Calculated properties

With r2SCAN+rVV10 shifted to the HSE06 gap, we obtain for C14H12F2N6O2S in P-1 a 589 nm refractive index along an indicatrix axis inclined at 41° to b of 1.61, a refractive index at 589 nm in a direction 47° from the a axis of 1.86 and an index of refraction at 589 nm for light polarized 41° from the c-axis of 1.92.
Calculations on AmRbO3 in Pm-3m with HSE06 yield a computed Eg (direct) of 2.51 eV.
Calculations on AuAgSb in F-43m with r2SCAN yield a density of states at the Fermi level with spin-orbit coupling of 0.34 per eV per atom.
Calculations on C19H24N4O3 in P1 with r2SCAN+rVV10 yield a density-of-states mass of conduction electrons of 3.2 m_e, a 300 K effective density of conduction-band states NC of 1.5e+20 cm^-3, a gap to the next-higher conduction band of 0.75 eV, a valence-band hole effective mass of 6.5 m_e, a hole density-of-states effective mass of 11 m_e and a valence-band effective DOS at room temperature of 9.5e+20 cm^-3.
Calculations on V3NbC2P2 in P3m1 with r2SCAN yield a bulk modulus K of 234 GPa.
With r2SCAN, we obtain for LaMoBO6 in P21 a density-of-states mass of conduction electrons of 7.2 m_e, a 300 K effective density of conduction-band states NC of 4.9e+20 cm^-3, a gap to the next-higher conduction band of 0.00 eV, a valence-band hole effective mass of 4.7 m_e, a hole density-of-states effective mass of 6.8 m_e and a valence-band effective DOS at room temperature of 4.5e+20 cm^-3.
Calculations on IrScCa in P4/nmm with r2SCAN yield an interband contribution to ε2 at 0.5 eV of 39, an interband contribution to ε2 at 0.75 eV of 35, an interband contribution to ε2 at 1 eV of 32, an interband contribution to ε2 at 1.25 eV of 40, an interband contribution to ε2 at 1.5 eV of 32 and an interband contribution to ε2 at 2 eV of 9.2.
With r2SCAN, we obtain for Ca3Sr4Ba2 in Fmmm a dNN(Ca–Ca) of 3.69 Å, a dNN(Sr–Sr) of 3.94 Å and a nearest-neighbour bond length d(Ba–Ca) of 4.37 Å.
With r2SCAN, we obtain for Zr5MgSb3 in P63/mcm a nearest-neighbour bond length d(Mg–Zr) of 2.88 Å, a nearest-neighbour bond length d(Zr–Sb) of 2.95 Å and a dNN(Zr–Zr) of 2.96 Å.
With r2SCAN+U, we obtain for UGaBr5 in C2/c a density-of-states mass of conduction electrons of 14 m_e, a 300 K effective density of conduction-band states NC of 1.3e+21 cm^-3, an energy difference from the first conduction band to the next with the same spin of 0.00 eV, an E_CBM(opposite spin) − E_CBM of 1.02 eV, a valence-band hole effective mass of 2.1 m_e and a hole density-of-states effective mass of 1.3 m_e.
Calculations on VOF3 in Pna21 with r2SCAN+rVV10 yield a conduction-band effective mass of 25.00 m_e.
With r2SCAN, we obtain for ScPtGaGe in C2/m a ⟨V_Bader⟩(Sc) of 11.4 Å³, a ⟨V_Bader⟩(Pt) of 23.2 Å³, a ⟨V_Bader⟩(Ga) of 16.1 Å³ and a ⟨V_Bader⟩(Ge) of 17.1 Å³.
Calculations on C15H10F2O in P-1 with r2SCAN+rVV10 yield an elastic constant C44 of 3.2 GPa, an elastic constant C55 of 8.9 GPa, an elastic constant C66 of 3.7 GPa, an elastic constant C14 of 1.2 GPa, an elastic constant C15 of 2.9 GPa and an elastic constant C16 of 4.7 GPa.
Calculations on Zr6CON in P42nm with r2SCAN yield an unscreened Drude plasma frequency ħω_p of 3.22 eV, a minimum unscreened plasma energy over polarizations of 2.55 eV, a lowest plasmon energy of 16.10 eV, a fraction of incident sunlight absorbed by an opaque specimen of 49 %, a luminous transmittance T_lum for a 10 nm thin film of 33 % and a width of the energy range where the principal components of Re ε differ in sign of 0.00 eV.
With r2SCAN, we obtain for ZnPt2Zr2 in P4/mbm a principal component of the electric field gradient at the zirconium site of 6.79 ×10²¹ V/m², an asymmetry parameter of the electric field gradient at Zr of 0.80, an absolute value of eQV_zz/h at the zirconium nucleus of 28.9 MHz, a highest-frequency Zr NQR line of 7.90 MHz, a principal component of the electric field gradient at the zinc site of 4.02 ×10²¹ V/m² and an asymmetry parameter of the electric field gradient at Zn of 0.00.
With r2SCAN+U, we obtain for PaNiZn2O6 in C2/c a number of 3d electrons per zinc atom in filled states of 9.9, a zinc 3d band centre (filled states only, Fermi level at zero) of -4.62 eV, a number of 3d electrons per nickel atom in filled states of 8.1, a nickel 3d band centre (filled states only, Fermi level at zero) of -3.40 eV, a number of 6d electrons per protactinium atom in filled states of 1.6 and a protactinium 6d band centre (filled states only, Fermi level at zero) of -3.65 eV.
Calculations on Ho5Tl3 in P63/mcm with r2SCAN yield a CIELAB lightness of 78, a CIELAB a* (+ red, − green) of -3, a colour coordinate b* of 9 and a chroma C* of 9.
With r2SCAN, we obtain for Pt2Pd8Rh in C2/m a ⟨V_Bader⟩(Rh) of 14.7 Å³, a ⟨V_Bader⟩(Pd) of 14.6 Å³ and a ⟨V_Bader⟩(Pt) of 16.6 Å³.
With r2SCAN, we obtain for AlTlNa2F6 in R3 an enthalpy of formation of -3.13 eV per atom.
Calculations on Dy4Sb3 in I-43d with r2SCAN+rVV10 yield a density of states at the Fermi level with spin-orbit coupling of 0.93 per eV per atom.
With r2SCAN, we obtain for NiMoZr4 in F-43m an absorption cross section per unit volume of a small sphere in water from 400 to 700 nm of 12 μm²/μm³ and an absorption cross section per unit volume of a small sphere in water from 700 to 1350 nm of 4.4 μm²/μm³.
Calculations on CoNb2B2 in Immm with r2SCAN yield a number of 4d electrons per niobium atom in filled states of 4.1, a niobium 4d band centre (filled states only, Fermi level at zero) of -2.78 eV, a number of 3d electrons per cobalt atom in filled states of 7.7, a cobalt 3d band centre (filled states only, Fermi level at zero) of -2.26 eV, a number of 2p electrons per boron atom in filled states of 2.6 and a boron 2p band centre (filled states only, Fermi level at zero) of -3.72 eV.
With r2SCAN, we obtain for InFe4Hf5 in P4/mmm an elastic constant C11 of 237 GPa, an elastic constant C12 of 55.1 GPa, an elastic constant C13 of 103 GPa, an elastic constant C33 of 186 GPa, an elastic constant C44 of 58.8 GPa and an elastic constant C66 of 58.6 GPa.
With r2SCAN, we obtain for Sn2Ga3In4 in C2/c a cell volume per atom of 24.5 Å^3/atom.
Calculations on HfScLa2As4 in P2/m with r2SCAN yield a resistivity–mean free path product along the worst axis of 27.8 ×10⁻¹⁶ Ω m².
With r2SCAN, we obtain for Sc2Mg in I4/mmm a net magnetization of 0.38 Bohr magnetons per atom.
Calculations on MnSr2O3Cl in P4/nmm with r2SCAN+U yield a transport spin polarisation of 100 %.
Calculations on RhBa6S2Br3 in C2/m with HSE06 yield a computed Eg (one spin channel) of 1.59 eV.
Calculations on HfCoNaS3 in P21/m with r2SCAN shifted to the HSE06 gap yield an index of refraction along b at a wavelength of 589 nm of 2.20, an index of refraction at 589 nm for light polarized 25° from the c-axis of 2.47 and a refractive index at 589 nm in a direction 43° from the a axis of 2.81.
With r2SCAN, we obtain for RbLiSeO3·2H2O in P1 a cell volume per atom of 12.6 Å^3/atom.
With r2SCAN, we obtain for AlV4C2S in P-6m2 a CIELAB lightness of 76, a CIELAB a* (+ red, − green) of -4, a colour coordinate b* of -1 and a chroma C* of 4.
Calculations on AgBSe2 in P21 with r2SCAN+rVV10 yield a bulk modulus K of 27 GPa.